DFT results

compound & symmetry & functional & E_f [eV per atom] \\
\hline
Al1 Pt1 Sr1 & No. 189 & rSCAN & -0.82 \\
Au1 Mo1 Zr2 & No. 123 & AM05 & -0.35 \\